Computed values

Calculations on ScSbO₄ in P4̄m2, no. 115 with DFT-PBE yield an enthalpy of formation of -2.08 eV/atom.

Calculations on Al₄PAs₂Sb in P3m1, no. 156 with DFT-PBEsol yield an enthalpy of formation of -0.34 eV/atom.

Calculations on V₃As₂Se₃ in P6̄2m, no. 189 with DFT-PBEsol yield an enthalpy of formation of -0.29 eV/atom.

With PET-OMAD-S (machine-learned potential), we obtain for BiSb in Pm-3m an enthalpy of formation of 0.13 eV/atom.

Calculations on YAl₃O₆ in Pm, no. 6 with DFT (LDA) (remark: doubtful: it includes the strain energy of another functional's geometry) yield an enthalpy of formation of -3.34 eV/atom.

Calculations on phenacite-type germanium(IV) nitride with DFT-PBE (remark: doubtful: it includes the strain energy of another functional's geometry) yield an enthalpy of formation of -0.03 eV/atom. In experiments on Ge3N4 (phase not stated), the formation enthalpy is -67 kJ/mol (298 K).

Calculations on KOs₂S₆ in Fd3̄m, no. 227 with DFT-PBE yield an enthalpy of formation of -0.07 eV/atom.

With SevenNet-l3i5 (machine-learned potential), we obtain for Zn₂GaAl₃O₈ in Cm, no. 8 an enthalpy of formation of -2.26 eV/atom.

With rSCAN, we obtain for SnBeS₂ in P4mm, no. 99 (remark: doubtful: it includes the strain energy of another functional's geometry) an enthalpy of formation of -0.29 eV/atom.

Calculations on BaTiO2S in Pmm2 with DFT-PBE yield an enthalpy of formation of -2.50 eV/atom.

With PET-OMat-S (machine-learned potential), we obtain for ordered Cd₀.₈₇₅Zn₀.₁₂₅S in P3m1, no. 156 an enthalpy of formation of -0.66 eV/atom.

With DFT-PBEsol, we obtain for TaV₂W₃ in Cmmm, no. 65 an enthalpy of formation of -0.05 eV/atom.

Calculations on sudburyite (PdSb) in P63/mmc (started as P63/mmc) with RPBE yield an enthalpy of formation of -0.40 eV/atom.

Calculations on Au2ClBr in P3m1 with DFT-PBE yield an enthalpy of formation of 0.07 eV/atom.

With DFT-PBEsol, we obtain for ordered Ga₀.₅Al₀.₅As in Cm, no. 8 (Cm-ordered) (remark: doubtful: it includes the strain energy of another functional's geometry) an enthalpy of formation of -0.36 eV/atom.

With DFT-PBE, we obtain for ordered Sn₀.₅Ge₀.₅ in P2, no. 3 an enthalpy of formation of 0.16 eV/atom.

With DFT-PBE, we obtain for gamma′-Fe₄C (FM ordering) an enthalpy of formation of 0.10 eV/atom.

With PET-OMAD-S (machine-learned potential), we obtain for Ta2MoTiSi4 in Pmm2 an enthalpy of formation of -0.40 eV/atom.

With PW91, we obtain for LiNiO6Br in P312 an enthalpy of formation of -0.32 eV/atom.

With PET-OMat-S (machine-learned potential), we obtain for MoW₄Ge₃Si₇ in Cm, no. 8 an enthalpy of formation of -0.22 eV/atom.

Calculations on PbGeCS in P3m1, no. 156 with PBEsol+D3(BJ) (remark: doubtful: it includes the strain energy of another functional's geometry) yield an enthalpy of formation of 0.41 eV/atom.

With PET-OMAD-S (machine-learned potential), we obtain for RbYAl₈ in C2/m, no. 12 an enthalpy of formation of -0.04 eV/atom.

Calculations on Cd3Hg3S5Se in Cm with DFT-PBEsol yield an enthalpy of formation of -0.39 eV/atom.

Calculations on Mg₆As₃Bi in R3̄m, no. 166 with DFT-PBE (remark: doubtful: it includes the strain energy of another functional's geometry) yield an enthalpy of formation of -0.25 eV/atom.